We ran SG4 on TaNbInC (11-20) [P-6m2] (4.7 Å film) and found that its electron work function is 3.66 eV. When a (110) film of CaP3 (about 11 Å thick, with As for the outermost P) is calculated with HSE06, the electron work function is 4.20 eV. We ran r2SCAN on CrPt3 (0001) [P63/mmc] (4.5 Å film) and found that its electron work function is 5.15 eV. We ran BEEF-vdW on Zr2VN2 (110) [C2/m] (8.2 Å film) and found that its electron work function is 3.12 eV.